Calculated properties

## cubic CoSi2 (space group No. 225), random distribution of interstitial carbon, 2.9 per 100 lattice sites, begun near sites of Co, with those atoms pushed between the sites instead
r2SCAN on PBEsol geometries results
change in energy per interstitial (if begun instead on the site that a learned potential chose): 0.19 eV
change in energy per interstitial (if begun instead on the site that a DFT search chose): 0.06 eV